crystal, case, theory, remark, result
WS2, "sheet, two layers, turned 180°, S over S", HSE06@PBE, -, calculated band gap 2.2 eV
ZrSSe, "sheet, two layers, turned 180°, Se over Zr", r2SCAN, doubtful, ionization potential 6.0 eV